Relaxed structures from a DFT study of interstitial Ga near the interface of amorphous Al2O3 on amorphous InGa3Zn2O8

They can include metastable forms and reference structures, such as a clean host or a free molecule. Learned potentials proposed many of the starting structures, and made any amorphous part.

A periodic cell (Al52Ga31In10O158Zn20, charge +1), relaxed in HSE06:
271
Lattice="11 0 0 0 11 0 0 0 25.3497" pbc="T T T"
Ga 8.495 3.793 0.02
O 7.91 9.351 0.141
O 0.356 9.969 0.23
In 2.617 3.929 0.264
Zn 7.537 0.316 0.693
Zn 3.641 0.762 0.72
O 9.095 5.411 0.735
Ga 9.635 9.158 0.826
O 6.446 6.903 0.922
Ga 5.691 5.179 1.002
O 3.833 5.496 1.062
Ga 3.255 7.267 1.066
O 5.846 3.243 1.218
In 10.973 6.205 1.211
O 1.47 7.773 1.231
O 9.158 2.72 1.367
Zn 0.123 2.958 1.477
O 0.441 1.039 1.667
O 2.949 2.425 1.679
O 3.302 10.225 1.839
Zn 1.443 9.838 1.888
Zn 8.158 6.556 2.136
O 8.981 10.568 2.062
O 9.802 7.833 2.205
O 6.405 0.536 2.28
O 0.675 4.557 2.393
Ga 6.095 2.26 2.716
O 3.975 7.766 2.703
Ga 10.279 0.469 2.991
Zn 9.074 3.538 3.039
O 5.91 5.449 3.042
O 7.274 7.988 3.31
Ga 5.614 7.297 3.406
In 7.271 10.016 3.43
Ga 2.695 2.125 3.451
O 0.271 9.876 3.542
O 8.889 5.329 3.569
Ga 3.819 10.083 3.568
O 4.583 2.539 3.856
Zn 4.425 4.598 3.887
O 0.872 6.872 3.913
Ga 10.526 8.112 3.891
O 7.358 2.818 3.985
O 9.936 1.907 4.125
Ga 1.075 4.981 4.137
O 2.725 0.493 4.188
Zn 2.738 7.298 4.299
O 5.41 9.88 4.403
O 1.65 3.078 4.616
O 2.899 5.358 4.752
O 8.512 10.76 4.935
In 7.46 4.961 4.955
O 2.976 9.052 5.023
Zn 1.478 10.343 5.074
Ga 8.236 1.594 5.191
O 5.064 7.317 5.212
Ga 5.215 2.485 5.643
O 5.491 4.312 5.615
O 9.844 8.026 5.587
Zn 10.734 2.852 5.808
O 0.31 4.789 5.869
Ga 4.712 8.986 6.031
O 6.536 1.311 6.09
Zn 4.66 5.954 6.433
O 8.926 2.636 6.55
In 2.294 4.006 6.582
Zn 10.549 6.41 6.649
In 8.857 9.544 6.623
O 0.441 10.417 6.634
O 3.823 2.514 6.825
O 4.503 10.604 7.011
O 6.798 9.176 7.109
Ga 7.699 5.476 7.419
Ga 6.311 10.951 7.437
O 0.918 2.552 7.48
O 1.141 7.191 7.486
Zn 1.441 0.659 7.739
Ga 0.693 8.901 7.719
O 3.487 5.235 7.819
O 6.045 6.225 7.847
O 4.078 8.196 7.866
O 8.442 0.147 8.076
O 9.199 6.29 8.107
In 8.019 2.254 8.417
O 9.946 9.016 8.444
Ga 4.34 2.005 8.504
Ga 3.745 9.955 8.642
O 6.058 1.361 8.71
Zn 2.682 6.9 8.72
O 7.133 4.207 8.83
O 1.9 9.675 8.814
O 3.054 0.831 8.95
Ga 5.146 4.98 9.012
In 5.943 8.005 8.998
Ga 0.298 2.73 9.241
O 0.088 0.856 9.615
O 9.565 3.181 9.574
Ga 9.335 7.653 9.563
O 5.361 9.911 9.646
O 4.414 3.394 9.716
Ga 9.456 10.779 9.706
O 1.508 3.959 9.905
Zn 8.654 4.857 10.042
O 4.712 6.413 10.104
O 7.596 7.525 10.085
Zn 1.747 0.051 10.355
O 8.179 0.985 10.544
Zn 6.272 0.372 10.576
O 1.902 6.971 10.6
O 9.84 6.294 10.722
Ga 2.978 3.361 10.904
O 9.754 9.412 10.935
In 0.632 5.429 11.235
O 2.864 9.797 11.275
O 2.365 1.727 11.519
In 9.172 2.409 11.748
Zn 7.843 6.513 11.843
Ga 4.405 6.367 11.907
Ga 2.109 8.285 11.899
O 8.102 4.435 12.015
O 5.269 1.05 12.096
O 10.863 3.569 12.07
O 3.517 4.662 12.104
Zn 3.67 0.08 12.476
O 6.035 6.939 12.517
Ga 9.822 9.097 12.748
O 10.335 1.004 12.86
Ga 1.112 1.437 12.881
O 3.411 7.49 13.012
O 0.583 8.302 13.012
O 8.452 7.892 13.101
O 0.709 5.597 13.323
Ga 6.175 1.818 13.458
O 8.031 2.059 13.596
Ga 6.701 8.296 13.63
O 2.019 10.98 13.555
O 6.006 3.639 13.677
Al 0.119 4.026 13.824
Zn 4.132 4.094 13.808
Al 7.813 4.096 13.767
O 6.495 10.084 13.847
O 1.357 2.775 14.042
Al 0.718 7.032 14.273
O 9.701 10.006 14.377
Ga 9.446 0.902 14.611
O 9.504 4.007 14.564
O 7.496 5.585 14.785
Al 3.725 7.484 14.872
O 4.218 5.698 15.014
O 3.406 9.271 15.141
O 5.536 1.373 15.181
O 5.794 7.612 15.161
Al 2.04 10.424 15.208
O 2.086 6.789 15.305
O 10.335 7.236 15.299
Al 6.471 10.852 15.401
O 3.309 3.418 15.531
Al 5.89 5.783 15.648
Al 8.778 6.466 15.731
Al 1.483 2.49 15.83
Al 9.969 8.955 15.806
O 8.093 0.349 15.942
O 10.558 1.894 15.867
O 0.817 4.263 15.893
Al 2.524 5.109 15.86
O 2.303 0.933 16.061
O 8.321 8.207 16.112
O 0.662 9.621 16.066
Al 4.812 2.703 16.213
Al 9.873 3.561 16.377
O 5.855 4.124 16.514
O 5.776 9.782 16.592
Al 6.658 8.2 16.773
Al 4.112 9.311 16.784
O 9.072 5.166 16.928
O 8.178 2.852 16.958
O 4.102 7.595 17.016
O 6.79 6.351 17.19
Al 7.408 4.402 17.36
Al 8.081 1.2 17.504
O 2.652 5.272 17.599
O 2.921 10.151 17.636
O 4.37 1.907 17.678
O 1.626 2.546 17.776
Al 1.157 9.569 17.814
Al 2.741 0.979 17.92
O 10.413 3.454 18.225
Al 2.95 6.933 18.159
O 1.497 7.905 18.268
O 10.338 9.086 18.276
O 6.649 0.601 18.354
Al 1.321 4.301 18.373
O 9.479 0.809 18.513
O 6.983 8.505 18.494
O 1.01 0.199 18.599
Al 0.035 1.794 18.573
O 0.261 5.678 18.734
Al 7.383 6.805 18.946
Al 9.589 5.014 19.007
Al 10.864 7.412 19.04
O 7.631 4.713 19.094
O 9.118 6.804 19.123
Al 5.21 1.506 19.202
Al 6.505 10.027 19.396
Al 9.592 10.255 19.406
O 4.851 9.303 19.646
O 3.479 0.875 19.681
O 3.633 6.761 19.753
O 2.135 4.179 20.034
O 6.026 2.854 20.134
O 6.111 6.4 20.107
O 0.63 1.89 20.269
O 8.082 10.07 20.257
Al 1.168 0.133 20.487
Al 6.268 4.649 20.498
O 5.775 0.391 20.611
Al 5.051 7.794 20.638
O 2.259 9.688 20.624
Al 3.94 10.427 20.699
O 9.872 4.668 20.766
Al 3.122 5.465 20.8
O 0.286 7.458 20.761
O 10.593 10.364 20.809
Al 1.554 2.983 21.223
Al 6.635 1.712 21.448
O 4.551 4.626 21.448
Al 0.258 5.744 21.553
Al 1.879 8.105 21.556
O 6.383 8.54 21.63
O 8.335 2.162 21.847
O 2.004 6.244 21.881
O 3.768 8.111 21.928
Al 7.764 9.492 21.908
Al 8.88 3.908 22.004
O 7.307 4.775 21.996
O 2.921 2.366 22.2
O 1.204 0.38 22.287
O 0.759 4.021 22.334
O 4.093 10.839 22.54
Al 4.315 3.335 22.631
Al 10.8 10.161 22.589
O 9.292 9.003 22.682
O 5.771 2.374 22.831
O 7.231 0.004 22.87
Al 2.68 0.786 23.045
O 10.307 5.957 23.032
O 0.997 8.825 23.047
Al 8.567 1.271 23.409
Al 6.761 5.685 23.432
Al 9.52 7.422 23.51
Al 4.347 7.891 23.547
Al 5.536 10.73 23.61
O 9.405 3.612 23.709
O 5.262 6.449 23.734
O 10.096 0.464 23.825
O 7.826 7.043 23.85
Al 0.103 4.255 23.922
O 5.524 9.07 24.264
O 4.202 3.455 24.38
O 2.247 0.636 24.707
Al 5.864 2.599 24.74
O 6.782 4.421 24.722
O 3.006 8.007 24.705
O 7.639 1.87 24.797
Al 1.171 8.436 24.792
O 0.637 2.728 24.925
O 5.262 0.85 24.962
O 1.107 5.24 25.027
O 10.415 7.781 24.985
Al 6.825 8.044 24.964
Al 0.51 0.85 25.123

A periodic cell (Al52Ga31In10O158Zn20, charge +1), relaxed in HSE06:
271
Lattice="11 0 0 0 11 0 0 0 25.3497" pbc="T T T"
Ga 8.423 3.837 0.103
O 7.881 9.36 0.182
O 0.268 9.897 0.185
In 2.586 3.954 0.341
Zn 7.597 0.341 0.633
Zn 3.591 0.771 0.65
Ga 5.598 5.164 0.896
O 5.96 7.141 0.857
Ga 9.606 9.064 0.853
O 8.939 5.409 1.037
Ga 3.216 7.324 1.032
O 3.749 5.534 1.053
In 10.929 6.139 1.146
O 5.756 3.185 1.155
O 1.407 7.716 1.159
O 9.197 2.726 1.363
Zn 0.158 2.865 1.598
O 0.42 0.933 1.679
O 2.939 2.393 1.683
O 3.286 10.184 1.706
Zn 1.413 9.948 1.805
O 9.03 10.537 2.031
O 6.385 0.469 2.148
O 9.888 7.77 2.28
O 0.784 4.542 2.363
Ga 6.075 2.189 2.634
Zn 8.362 6.412 2.665
O 3.971 7.859 2.686
O 6.016 5.451 2.77
Ga 5.709 7.296 2.777
Zn 8.978 3.558 3.021
Ga 10.273 0.407 3.077
O 7.301 7.982 3.244
In 7.351 10.026 3.328
Ga 3.847 10.009 3.407
Ga 2.847 2.152 3.483
O 0.373 9.856 3.527
O 7.384 2.683 3.821
O 4.687 2.578 3.915
O 1.18 6.865 3.916
Ga 10.811 8.06 3.87
Zn 4.818 4.661 3.997
O 9.081 5.158 3.975
O 2.834 0.466 4.095
O 10.045 1.929 4.131
Ga 1.299 4.985 4.101
O 5.478 10.007 4.252
Zn 3.052 7.223 4.44
O 1.744 3.058 4.625
O 8.675 10.825 4.745
O 3.136 5.234 4.752
O 3.101 9.099 5.038
Zn 1.604 10.36 5.025
Ga 8.274 1.651 5.099
O 5.068 7.319 5.212
O 10.105 7.987 5.557
Ga 5.434 2.481 5.687
Zn 10.832 3.002 5.667
O 5.836 4.316 5.699
In 7.935 4.903 5.669
Ga 4.926 9.06 5.74
O 0.557 4.863 5.89
O 6.76 1.37 6.176
O 8.911 2.987 6.348
In 9.282 9.726 6.432
O 0.331 10.349 6.44
Zn 5.012 5.997 6.55
In 2.517 3.955 6.558
Zn 10.778 6.441 6.696
O 4.001 2.375 6.87
O 7.45 8.878 6.935
Ga 7.687 7.009 7.127
O 5.012 10.112 7.22
O 0.956 2.591 7.412
Zn 1.069 0.713 7.595
O 1.349 7.241 7.63
Ga 0.826 8.931 7.723
O 3.697 5.215 7.799
O 8.628 0.171 7.983
Ga 6.76 10.411 7.977
O 6.143 6.544 8.069
O 9.328 6.608 8.071
In 7.999 2.283 8.249
O 2.041 10.146 8.294
Ga 4.588 1.818 8.544
O 10.193 9.157 8.588
O 6.977 4.062 8.673
Ga 3.85 9.86 8.691
O 6.277 1.169 8.75
Zn 2.816 6.738 8.868
Ga 5.308 4.796 8.98
O 4.087 8.165 9.088
Ga 0.248 2.89 9.158
Zn 8.487 5.186 9.283
O 9.526 3.413 9.37
O 3.76 0.512 9.459
O 0.146 0.959 9.496
O 4.403 3.243 9.67
O 6.555 9.715 9.692
Ga 9.548 10.819 9.724
O 1.553 3.99 9.833
Ga 9.544 7.787 9.751
In 5.962 7.721 9.985
Zn 1.88 0.213 10.183
O 7.891 6.955 10.173
O 4.906 5.872 10.359
O 8.368 1.088 10.504
Zn 6.482 0.388 10.691
Ga 3.009 3.311 10.839
O 10.25 6.467 10.812
O 2.257 6.851 10.853
O 9.656 9.416 11.001
O 2.673 9.787 11.188
In 0.83 5.345 11.363
O 2.314 1.72 11.477
In 9.167 2.558 11.726
Ga 4 6.399 11.851
Zn 8.527 6.257 11.951
Ga 2.025 8.357 12.034
O 5.287 1.006 12.069
O 10.954 3.535 12.095
O 5.58 7.606 12.095
O 8.18 4.391 12.168
O 3.244 4.588 12.162
Zn 3.612 0.111 12.319
Ga 9.732 9.08 12.839
O 10.274 1.035 12.865
Ga 1.054 1.447 12.852
O 8.353 7.83 13.071
O 0.492 8.302 13.083
O 3.195 7.456 13.183
O 0.642 5.598 13.439
Ga 6.132 1.787 13.467
Ga 6.566 8.344 13.464
O 2.011 10.986 13.498
O 7.98 2.052 13.629
O 5.935 3.616 13.674
Zn 4.063 4.066 13.797
O 6.558 10.13 13.819
Al 0.112 4.002 13.898
Al 7.774 4.013 13.852
O 1.328 2.727 14.075
Al 0.695 7.045 14.374
O 9.652 9.998 14.441
Ga 9.41 0.905 14.613
O 9.487 3.951 14.613
O 7.461 5.558 14.78
O 4.159 5.68 15.018
Al 3.673 7.485 14.956
O 5.744 7.587 15.043
O 5.498 1.355 15.188
O 3.37 9.291 15.161
Al 2.021 10.447 15.154
O 2.035 6.789 15.445
O 10.288 7.255 15.37
Al 6.47 10.85 15.385
O 3.272 3.4 15.544
Al 5.845 5.768 15.608
Al 8.715 6.487 15.745
O 10.529 1.868 15.914
Al 1.459 2.466 15.852
O 0.801 4.24 15.918
Al 2.503 5.087 15.885
Al 9.93 8.977 15.934
O 8.067 0.358 15.959
O 0.671 9.636 16.027
O 2.292 0.918 16.066
O 8.255 8.212 16.111
Al 4.778 2.69 16.205
Al 9.825 3.538 16.398
O 5.814 4.116 16.49
O 5.742 9.775 16.542
Al 6.591 8.192 16.725
Al 4.081 9.351 16.788
O 9.01 5.164 16.931
O 8.123 2.861 16.976
O 4.084 7.619 17.001
O 6.718 6.36 17.149
Al 7.343 4.41 17.355
Al 8.028 1.208 17.506
O 2.644 5.256 17.625
O 4.341 1.927 17.688
O 2.921 10.176 17.69
O 1.597 2.539 17.785
Al 1.162 9.604 17.761
Al 2.724 1.001 17.93
Al 2.897 6.943 18.127
O 10.253 9.107 18.112
O 10.381 3.458 18.206
O 1.455 7.943 18.231
O 6.588 0.608 18.331
Al 1.252 4.312 18.336
O 9.424 0.817 18.511
Al 10.986 1.791 18.543
O 6.894 8.512 18.46
O 0.953 0.195 18.581
O 0.196 5.714 18.593
Al 9.534 5.05 18.93
Al 7.318 6.822 18.919
Al 10.817 7.423 18.947
O 7.56 4.777 19.075
O 9.062 6.849 19.068
Al 5.183 1.539 19.214
Al 9.539 10.241 19.341
Al 6.452 10.049 19.364
O 4.8 9.344 19.645
O 3.443 0.92 19.692
O 3.535 6.798 19.75
O 1.996 4.225 20.043
O 6.002 2.907 20.117
O 6.036 6.438 20.091
O 0.564 1.88 20.248
O 8.035 10.057 20.207
Al 1.085 0.132 20.463
Al 6.218 4.694 20.498
O 5.779 0.45 20.613
Al 4.984 7.825 20.624
O 2.193 9.712 20.599
O 9.859 4.678 20.652
O 0.254 7.474 20.667
Al 3.862 10.455 20.672
Al 3.026 5.492 20.792
O 10.529 10.32 20.76
Al 1.436 3.006 21.208
Al 6.634 1.805 21.443
O 4.458 4.634 21.41
Al 0.14 5.788 21.498
Al 1.809 8.117 21.508
O 6.313 8.58 21.628
O 8.312 2.323 21.896
O 1.886 6.24 21.895
O 3.682 8.134 21.896
Al 7.686 9.557 21.871
O 7.258 4.866 22.002
Al 8.931 4.175 22.081
O 2.798 2.412 22.228
O 1.107 0.378 22.266
O 0.571 3.991 22.337
O 4.012 10.883 22.481
Al 4.224 3.372 22.622
Al 10.714 10.159 22.557
O 9.188 9.047 22.681
O 7.193 0.08 22.838
O 5.706 2.44 22.812
O 9.902 5.988 22.758
Al 2.586 0.791 23.019
O 0.893 8.801 23.005
Al 8.531 1.367 23.393
Al 6.665 5.754 23.418
Al 9.358 7.454 23.471
Al 4.281 7.917 23.507
Al 5.471 10.782 23.52
O 5.123 6.428 23.628
O 10.024 0.484 23.82
O 9.366 3.683 23.826
Al 0.122 3.954 23.99
O 7.693 7.096 23.951
O 5.456 9.131 24.185
O 4.131 3.496 24.38
O 2.172 0.538 24.675
Al 5.781 2.587 24.715
O 2.943 8.035 24.661
Al 1.104 8.397 24.745
O 7.584 1.927 24.796
O 6.731 4.532 24.767
O 5.175 0.871 24.876
O 10.33 7.688 24.94
O 0.635 2.591 24.99
O 0.988 5.137 24.966
Al 6.714 8.165 24.986
Al 0.44 0.76 25.122

A periodic cell (Al52Ga30In10O158Zn20), relaxed in r2SCAN:
270
Lattice="11 0 0 0 11 0 0 0 25.3497" pbc="T T T"
O 7.837 9.388 0.234
Ga 8.348 3.931 0.26
O 0.265 9.918 0.277
In 2.503 3.918 0.427
Zn 7.513 0.338 0.714
Zn 3.598 0.699 0.684
O 5.607 7.209 0.777
Ga 9.559 9.114 0.928
Ga 5.529 5.259 0.985
Ga 3.395 7.348 1.031
O 5.76 3.217 1.219
O 3.666 5.481 1.175
O 8.898 5.49 1.238
O 1.476 7.738 1.225
In 10.936 6.203 1.252
O 2.972 2.312 1.682
O 8.957 2.874 1.667
Zn 10.903 2.892 1.697
O 3.278 10.125 1.734
O 0.326 1.007 1.75
Zn 1.423 9.759 1.89
O 8.944 10.571 2.137
O 6.235 0.388 2.195
O 0.752 4.491 2.345
O 9.833 7.822 2.333
Ga 6.017 2.134 2.638
O 5.978 5.528 2.838
O 3.881 7.835 2.802
Zn 8.284 6.441 2.868
Ga 10.247 0.408 3.146
O 7.218 8.018 3.178
Zn 8.657 3.775 3.317
Ga 5.574 7.307 3.356
Ga 2.808 2.034 3.461
Ga 3.801 9.876 3.47
In 7.223 10.04 3.477
O 0.362 9.883 3.589
O 7.256 2.517 3.948
O 4.625 2.563 3.893
Zn 4.745 4.594 3.933
Ga 10.709 8.138 3.93
O 0.896 6.729 3.969
O 2.832 0.369 4.131
Ga 1.253 4.802 4.093
O 9.994 1.872 4.291
O 8.68 5.287 4.447
Zn 2.76 7.155 4.363
O 5.359 9.802 4.431
O 1.738 2.948 4.597
O 3.073 5.219 4.704
O 8.593 10.739 4.907
O 2.868 8.951 5.057
Ga 8.28 1.585 5.193
O 5.047 7.263 5.179
Zn 1.557 10.438 5.159
Ga 5.437 2.49 5.609
O 9.993 8.068 5.593
O 5.871 4.289 5.667
O 0.477 4.665 5.828
Zn 10.728 2.838 5.876
Ga 4.519 8.887 6.024
O 6.636 1.208 6.152
In 7.775 5.003 6.392
Zn 4.752 5.874 6.4
Zn 10.72 6.343 6.353
O 8.75 2.917 6.511
In 2.398 3.849 6.585
In 9.039 9.616 6.643
O 0.462 10.364 6.675
O 4.017 2.453 6.793
O 4.444 10.47 7.042
O 6.997 9.181 7.17
O 1.226 7.05 7.424
Ga 6.223 10.823 7.357
O 0.933 2.451 7.473
O 9.209 5.991 7.548
O 6.268 6.062 7.648
Ga 0.744 8.755 7.646
O 3.592 5.139 7.765
O 4.096 8.088 7.843
Zn 1.46 0.543 7.937
O 8.82 0.217 8.052
In 7.997 2.134 8.409
O 10.017 8.811 8.444
Ga 4.396 1.88 8.508
O 6.097 1.133 8.721
Zn 2.767 6.757 8.674
In 6.053 7.871 8.805
O 1.878 9.543 8.819
Ga 3.738 9.868 8.801
O 7.067 3.963 8.901
Ga 5.36 4.849 8.893
Ga 9.281 7.186 8.948
O 3.123 0.721 9.01
Ga 0.351 2.693 9.261
O 9.572 3.04 9.57
O 4.476 3.323 9.648
O 0.203 0.843 9.652
O 5.378 9.689 9.707
Ga 9.547 10.772 9.733
O 1.573 3.974 9.808
O 7.77 7.564 9.881
Zn 8.497 4.666 9.982
O 4.901 6.299 9.992
O 9.836 6.08 10.35
Zn 1.212 10.382 10.532
Zn 6.298 0.158 10.586
O 8.19 0.8 10.595
O 1.978 6.929 10.562
Ga 3.073 3.417 10.828
In 0.639 5.418 11.106
O 10.371 9.754 11.071
O 2.869 9.741 11.213
O 2.489 1.875 11.591
Zn 8.091 6.637 11.633
In 9.156 2.341 11.713
Ga 4.644 6.332 11.81
O 10.936 3.492 11.945
Ga 2.265 8.176 11.919
O 5.308 1.036 12.005
O 8.22 4.433 11.991
O 3.605 4.726 12.038
Zn 3.576 0.244 12.218
O 6.275 6.942 12.39
Ga 1.138 1.587 12.821
Ga 10.042 9.215 12.81
O 10.358 1.081 12.931
O 3.635 7.456 12.938
O 8.637 8 12.932
O 0.756 8.323 13.068
O 0.547 5.649 13.232
O 1.988 0.058 13.445
Ga 6.16 1.868 13.361
O 8.015 2.106 13.567
O 6.007 3.701 13.593
Al 0.038 4.037 13.647
Ga 6.857 8.3 13.553
Al 7.832 4.118 13.719
Zn 4.114 4.128 13.762
O 6.64 10.087 13.76
O 1.298 2.894 14.08
Al 0.717 7.022 14.286
O 9.792 10.03 14.464
O 9.539 3.992 14.558
Ga 9.503 0.919 14.652
O 7.56 5.629 14.724
Al 3.806 7.498 14.794
O 4.276 5.71 15.004
O 5.556 1.395 15.098
O 5.829 7.636 15.058
O 3.41 9.289 15.064
Al 2.059 10.476 15.084
O 2.151 6.756 15.207
Al 6.52 10.882 15.295
O 10.382 7.262 15.372
O 3.342 3.438 15.495
Al 5.951 5.8 15.581
Al 8.798 6.505 15.741
Al 1.497 2.522 15.846
O 8.11 0.39 15.919
O 10.594 1.911 15.928
Al 2.612 5.13 15.883
O 2.343 0.96 16.006
Al 10.026 8.992 15.955
O 0.763 9.653 16.03
O 0.904 4.295 16.136
O 8.315 8.241 16.057
Al 4.852 2.712 16.157
Al 9.891 3.579 16.386
O 5.901 4.136 16.441
O 5.793 9.832 16.485
Al 6.643 8.24 16.711
Al 4.128 9.38 16.696
O 9.061 5.177 16.911
O 8.183 2.871 16.965
O 4.147 7.669 16.999
O 6.789 6.391 17.134
Al 7.401 4.415 17.357
Al 8.072 1.218 17.492
O 2.744 5.33 17.623
O 3.003 10.219 17.642
O 4.42 1.968 17.655
O 1.659 2.536 17.797
Al 1.252 9.64 17.757
Al 2.795 1.038 17.909
O 10.29 9.124 18.081
O 10.409 3.473 18.219
Al 1.274 4.361 18.217
Al 2.994 7.003 18.154
O 1.521 7.973 18.222
O 6.635 0.627 18.33
O 6.942 8.56 18.439
O 9.467 0.814 18.497
Al 0.034 1.811 18.546
O 1.004 0.207 18.591
O 0.221 5.755 18.561
Al 7.352 6.855 18.912
Al 10.865 7.452 18.932
Al 9.575 5.072 18.95
O 7.605 4.805 19.073
O 9.098 6.886 19.061
Al 5.243 1.579 19.214
Al 9.559 10.238 19.344
Al 6.483 10.082 19.373
O 3.518 0.953 19.665
O 4.844 9.369 19.686
O 3.562 6.835 19.796
O 1.952 4.27 20.033
O 6.063 2.942 20.13
O 6.064 6.471 20.078
O 8.059 10.063 20.23
O 0.565 1.895 20.264
Al 1.082 0.153 20.484
Al 6.24 4.732 20.522
O 5.834 0.493 20.634
O 2.215 9.757 20.6
O 9.868 4.733 20.679
O 0.289 7.52 20.659
Al 5.007 7.846 20.669
Al 3.887 10.498 20.685
Al 3.016 5.502 20.792
O 10.538 10.319 20.777
Al 1.384 3.069 21.223
O 4.454 4.63 21.384
Al 6.66 1.86 21.491
Al 0.13 5.857 21.523
Al 1.828 8.161 21.536
O 6.346 8.572 21.669
O 1.888 6.255 21.922
O 3.682 8.209 21.914
Al 7.695 9.581 21.904
O 8.338 2.372 22.002
O 7.27 4.908 22.039
O 2.761 2.474 22.244
Al 8.964 4.249 22.161
O 1.101 0.397 22.287
O 0.478 3.989 22.4
O 4.01 10.96 22.493
Al 10.718 10.183 22.598
Al 4.203 3.422 22.662
O 9.185 9.076 22.736
O 9.868 6.067 22.763
O 7.192 0.107 22.878
O 5.703 2.495 22.853
Al 2.567 0.851 23.047
O 0.899 8.825 23.046
Al 8.514 1.364 23.479
Al 6.646 5.781 23.461
O 5.071 6.399 23.487
Al 4.273 7.918 23.517
Al 5.46 10.814 23.545
Al 9.313 7.491 23.558
O 10.027 0.499 23.883
O 9.31 3.836 23.978
Al 0.079 4.001 24.078
O 7.65 7.12 24.07
O 5.432 9.158 24.182
O 4.087 3.507 24.427
O 2.151 0.593 24.708
O 2.938 8.022 24.668
Al 5.753 2.633 24.776
O 6.682 4.595 24.848
Al 1.111 8.398 24.797
O 5.18 0.891 24.915
O 7.586 1.945 24.889
O 0.954 5.2 25.015
O 10.32 7.718 25.007
O 0.546 2.631 25.096
Al 6.633 8.202 25.087
Al 0.433 0.782 25.226
